1. Ru(0001), with a quarter layer of O in hcp hollows (2×2), C atom (in C2H5; bonded to 2 H and C, and to Ru of the surface) of reacted GaEt3 (split into C4H10Ga (on Ru) and C2H5 (on Ru)), coverage 0.99 per nm²: PBEsol ΔSCF on r2SCAN+rVV10 geometries (remark: its lab check passed, but had no case like this; other products may be lower) EB(C 1s) (EF = 0, calibrated to one experimental line) 282.89 eV
2. clean Co(0001), C atom (in C7H10Pt; bonded to 3 H and C) of reacted Pt(MeCp)Me3 (split into C7H10Pt (on Co) and 2 × CH3 (on Co)), coverage 1.19 per nm²: r2SCAN ΔSCF on r2SCAN+rVV10 geometries (remark: its lab check passed, but had no case like this; other products may be lower; the hole is probably overscreened in this small cell; a charge-transfer final state, so the main line may lie higher) EB(C 1s) (EF = 0, calibrated to one experimental line) 285.17 eV
3. gaseous tetrakis(tert-butoxo)zirconium (Zr(OtBu)4), C atom (bonded to O and 3 C; one of 4 alike), isolated molecule: RPBE ΔSCF on r2SCAN+rVV10 geometries (remark: its lab check passed, but lacked some of these elements) C 1s core ionization energy (vacuum-level reference, calibrated using one measured peak) 291.60 eV, ΔEB(C 1s) relative to C bound to 4 H in CH4(g) 0.76 eV
4. (101) surface of α-cristobalite SiO2 bearing 2.4 trimethylsiloxy and 2.4 OH groups per square nanometer, C atom (in C4F6; bonded to 2 C and F) of reacted hexafluorobutadiene (turned into C5H3F6 (with CH3 from the slab, on Si)), coverage 0.61 per nm²: PBEsol ΔSCF on r2SCAN+rVV10 geometries (remark: its lab check passed, but had no case like this; one of several forms of this termination; other products may be lower) C 1s binding energy (referenced to the vacuum level of the adsorbate-free surface, calibrated to one measured line) 292.30 eV
5. a-Al2O3 (7.2 OH/nm²), C atom (bonded to 2 N, and to Al of the surface) of intact adsorbed 1,3-dimethylimidazol-2-ylidene, coverage 0.90 per nm²: HSE06 ΔSCF on r2SCAN+rVV10 geometries (remark: one small patch, and a learned potential made the glass; the surface is metastable, as it has a lower form) C 1s binding energy (referenced to the vacuum level of the adsorbate-free surface, calibrated to one measured line) 291.54 eV
6. gaseous diethyl sulfide (Et2S), C atom (bonded to 2 H, C and S; one of 2 alike), isolated molecule: RPBE ΔSCF on r2SCAN+rVV10 geometries C 1s core ionization energy (vacuum-level reference, calibrated using one measured peak) 291.01 eV, ΔEB(C 1s) relative to C bound to 4 H in CH4(g) 0.17 eV
7. bare wurtzite ZnO(10-10), C atom (in C9H24HfN3; bonded to 3 H and C; one of 3 alike) of the adsorbed product of the step Hf(NEtMe)4 → Hf(NEtMe)3* + NEtMe*, coverage 0.75 per nm²: r2SCAN ΔSCF on r2SCAN+rVV10 geometries (remark: its lab check passed, but had no case like this; the product may have lower forms) C 1s binding energy (referenced to the vacuum level of the adsorbate-free surface, calibrated to one measured line) 290.09 eV
8. clean Mo(110), C atom (bonded to 3 H and C) of intact adsorbed butanal, coverage 0.89 per nm²: r2SCAN ΔSCF on r2SCAN+rVV10 geometries (remark: its lab check passed, but had no case like this; the hole is probably overscreened in this small cell) EB(C 1s) (EF = 0, calibrated to one experimental line) 285.10 eV
9. bare Ge(100) slab with p(2×2) dimer buckling, C atom (bonded to 2 H, O and C) of intact adsorbed EtOH, coverage 0.78 per nm²: PBEsol ΔSCF on r2SCAN+rVV10 geometries (remark: less sure, as electrons probably drifted into a level that the hole pulls down) C 1s binding energy (referenced to the vacuum level of the adsorbate-free surface, calibrated to one measured line) 291.65 eV
10. clean Rh(111), C atom (bonded to H, 2 C and Mg, and to Rh of the surface) of intact adsorbed MgCp2, coverage 1.01 per nm²: PBEsol ΔSCF on r2SCAN+rVV10 geometries (remark: its lab check passed, but had no case like this; partly dissociated, with a bond stretched by over 18%; at best metastable, as a reacted form is lower) EB(C 1s) (EF = 0, calibrated to one experimental line) 284.10 eV
11. bare Si(100), with buckled dimers (p(2×2)), C atom (bonded to O and Mo; C-O 1.14 Å, C-Mo 2.11 Å; one of 2 alike) of intact adsorbed Mo(CO)6, coverage 0.85 per nm²: PBEsol ΔSCF on r2SCAN+rVV10 geometries (remark: its lab check passed, but had no case like this; at best metastable, as a reacted form is lower; less sure, as electrons probably drifted into a level that the hole pulls down) C 1s binding energy (referenced to the vacuum level of the adsorbate-free surface, calibrated to one measured line) 292.31 eV
12. clean Ir(111), C atom (bonded to 3 H and Pt; C-Pt 2.03 Å; one of 2 alike) of intact adsorbed Pt(MeCp)Me3, coverage 0.98 per nm²: r2SCAN ΔSCF on r2SCAN+rVV10 geometries (remark: its lab check passed, but had no case like this; a charge-transfer final state, so the main line may lie higher) EB(C 1s) (EF = 0, calibrated to one experimental line) 284.39 eV
13. bare amorphous InGaZnO4, C atom (bonded to 3 H and Al; C-Al 2.03 Å) of intact adsorbed AlMe3, coverage 0.86 per nm²: PBEsol ΔSCF on r2SCAN+rVV10 geometries (remark: its lab check passed, but had no case like this; one small patch, and a learned potential made the glass; at best metastable, as a reacted form is lower) C 1s binding energy (referenced to the vacuum level of the adsorbate-free surface, calibrated to one measured line) 289.60 eV
14. a-HfO2 (6.7 OH/nm²), C atom (bonded to 2 H, O and C) of intact adsorbed BuOH, coverage 0.84 per nm²: PBEsol ΔSCF on r2SCAN+rVV10 geometries (remark: its lab check passed, but had no case like this; one small patch, and a learned potential made the glass) C 1s binding energy (referenced to the vacuum level of the adsorbate-free surface, calibrated to one measured line) 291.27 eV
15. (10-10)-oriented AlN whose outermost Al atoms each carry one NH2 and whose outermost N atoms each carry one H, C atom (in C2H7AlN; bonded to 2 H, C and Al) of the adsorbed product of the step N-AlEt2* + NH3 → N-AlEt(NH2)* + C2H6 (earlier: AlEt3 monomer binds at N-H and loses Et as C2H6), coverage 1.08 per nm²: HSE06 ΔSCF on r2SCAN+rVV10 geometries (remark: its lab check passed, but had no case like this; the product may have lower forms) C 1s binding energy (referenced to the vacuum level of the adsorbate-free surface, calibrated to one measured line) 287.90 eV
16. clean W(110), C atom (in C4H10Ga; bonded to 3 H and C; C-C 1.53 Å) of reacted GaEt3 (split into C4H10Ga (on W) and C2H5 (on W)), coverage 0.88 per nm²: r2SCAN ΔSCF on r2SCAN+rVV10 geometries (remark: its lab check passed, but had no case like this; other products may be lower; a charge-transfer final state, so the main line may lie higher) EB(C 1s) (EF = 0, calibrated to one experimental line) 284.64 eV
17. clean NiSi(010) surface (indexed in Pnma with b as the shortest axis), C atom (bonded to 3 F and C) of intact adsorbed CF3COOH, coverage 0.89 per nm²: PBEsol ΔSCF on r2SCAN+rVV10 geometries (remark: its lab check passed, but had no case like this; the thin slab distorts; the surface is metastable, as it has a lower form; at best metastable, as a reacted form is lower) EB(C 1s) (EF = 0, calibrated to one experimental line) 291.54 eV
18. gaseous N,N'-diisopropylacetamidine (HiPr-amd), C atom (bonded to H, N and 2 C; C-N 1.46 Å, C-C 1.52 to 1.53 Å), isolated molecule: RPBE ΔSCF on r2SCAN+rVV10 geometries C 1s core ionization energy (vacuum-level reference, calibrated using one measured peak) 291.23 eV, ΔEB(C 1s) relative to C bound to 4 H in CH4(g) 0.39 eV
19. gaseous 4-methylamino-3-penten-2-one (Hacnac), C atom (bonded to H and 2 C), isolated molecule: r2SCAN ΔSCF on r2SCAN+rVV10 geometries C 1s core ionization energy (vacuum-level reference, calibrated using one measured peak) 289.33 eV, ΔEB(C 1s) relative to C bound to 4 H in CH4(g) -1.51 eV, C 1s CLS in the initial-state approximation, relative to C bonded to 4 H in an isolated CH4 molecule -0.08 eV, C 1s final-state shift (screening part only) vs. C bonded to 4 H in CH4(g) -1.43 eV
20. hydroxylated hexagonal La2O3(0001), with 10.0 OH per nm², C atom (in C6H16HfN2; bonded to 3 H and C; one of 2 alike) of the adsorbed product of the step O-H* + O-Hf(NEtMe)3* → (O)2Hf(NEtMe)2* + HNEtMe (earlier: Hf(NEtMe)4 binds at O-H and loses NEtMe as HNEtMe), coverage 0.83 per nm²: r2SCAN ΔSCF on r2SCAN+rVV10 geometries (remark: its lab check passed, but had no case like this; one of several forms of this termination; the surface is metastable, as it has a lower form; the product may have lower forms; a little less sure, as it converged slowly) C 1s binding energy (referenced to the vacuum level of the adsorbate-free surface, calibrated to one measured line) 288.58 eV
21. CoSi2(111) without adsorbates, its outer trilayer consisting of one Co plane between two Si planes, C atom (bonded to 3 H and N; one of 8 alike) of intact adsorbed Zr(NMe2)4, coverage 0.91 per nm²: RPBE ΔSCF on r2SCAN+rVV10 geometries (remark: its lab check passed, but had no case like this) EB(C 1s) (EF = 0, calibrated to one experimental line) 285.42 eV
22. gaseous (2,4-dimethylpentadienyl)(ethylcyclopentadienyl)ruthenium (Ru(EtCp)(dmpd)), C atom (bonded to H, 2 C and Ru; C-C 1.43 Å, C-Ru 2.18 Å), isolated molecule: r2SCAN ΔSCF on r2SCAN+rVV10 geometries (remark: its lab check passed, but lacked some of these elements) C 1s core ionization energy (vacuum-level reference, calibrated using one measured peak) 289.97 eV, ΔEB(C 1s) relative to C bound to 4 H in CH4(g) -0.87 eV, C 1s CLS in the initial-state approximation, relative to C bonded to 4 H in an isolated CH4 molecule 0.99 eV, C 1s final-state shift (screening part only) vs. C bonded to 4 H in CH4(g) -1.86 eV
23. non-crystalline Si3N4 functionalized with NH2 at 4.3 groups/nm² and NH at 4.3 groups/nm², C atom (in C9H10O2Ru; bonded to O and Ru) of reacted RuCpEt(CO)2 (inserted into a surface Si-N bond), coverage 0.86 per nm²: HSE06 ΔSCF on r2SCAN+rVV10 geometries (remark: its lab check passed, but had no case like this; one small patch, and a learned potential made the glass; the surface is metastable, as it has a lower form; other products may be lower) C 1s binding energy (referenced to the vacuum level of the adsorbate-free surface, calibrated to one measured line) 290.46 eV
24. clean Cu(100), C atom (in C2H6N; bonded to 3 H and N; one of 2 alike) of the adsorbed product of the step SiMe3(NMe2) → SiMe3* + NMe2*, coverage 0.99 per nm²: PBEsol ΔSCF on r2SCAN+rVV10 geometries (remark: its lab check passed, but had no case like this; the product may have lower forms) EB(C 1s) (EF = 0, calibrated to one experimental line) 284.95 eV
25. clean Al(111), C atom (in CH3; bonded to 3 H, and to Al of the surface) of reacted InMe3 (split into C2H6In (on Al) and CH3 (on Al)), coverage 0.91 per nm²: PBEsol ΔSCF on r2SCAN+rVV10 geometries (remark: its lab check passed, but had no case like this; other products may be lower) EB(C 1s) (EF = 0, calibrated to one experimental line) 283.23 eV